Simulation summary

Within r²SCAN+U, Fe2O(PO4) (Pnma, no. 62) is found to have a frequency of the most intense IR-active mode of 1001 1/cm, an IIR of the most intense line of 1377 km/mol per formula unit, a summed intensity of all IR-active modes per unit volume of 82.47 km/mol per Å³, a relative contribution of the strongest band to the total infrared intensity of 19 % and a maximum zone-center phonon frequency without the nonanalytic correction of 1128 1/cm.

Within r²SCAN+U, FeO (Immm) (remark: with a line 90% as strong at 317 cm⁻¹) is found to have a frequency of the most intense IR-active mode of 345 1/cm.

FeBrCl2 (C2/c, no. 15) was studied in r²SCAN+U+rVV10 (remark: with a line 91% as strong at 308 cm⁻¹), where its frequency of the most intense IR-active mode equals 197 1/cm.

Within r²SCAN+U, Li2NiMn(PO4)2 (P21/m, no. 11) (remark: with a line 91% as strong at 939 cm⁻¹) is found to have a frequency of the most intense IR-active mode of 1021 1/cm.

Within r²SCAN+U+rVV10, perovskite TlCrO3 (remark: with a line 82% as strong at 390 cm⁻¹) is found to have a frequency of the most intense IR-active mode of 430 1/cm.

Within r²SCAN+U, CrTaO4 (chromium tantalate) (I41md, no. 109) (remark: with a line 92% as strong at 414 cm⁻¹) is found to have a frequency of the most intense IR-active mode of 530 1/cm.

Ba2Sr6MnTi7O24 (Cmm2) was studied in r²SCAN+U (remark: with a line 94% as strong at 50 cm⁻¹), where its frequency of the most intense IR-active mode equals 44 1/cm.

Within r²SCAN+U, SrNiF4 (Cmc21, no. 36) is found to have a frequency of the most intense IR-active mode of 252 1/cm, an IIR of the most intense line of 219 km/mol per formula unit, a summed intensity of all IR-active modes per unit volume of 15.79 km/mol per Å³, a relative contribution of the strongest band to the total infrared intensity of 17 % and a maximum zone-center phonon frequency without the nonanalytic correction of 508 1/cm.

Within r²SCAN+rVV10, Cd4TeSe2S (I-42m, no. 121) (remark: with a line 87% as strong at 262 cm⁻¹) is found to have a frequency of the most intense IR-active mode of 173 1/cm.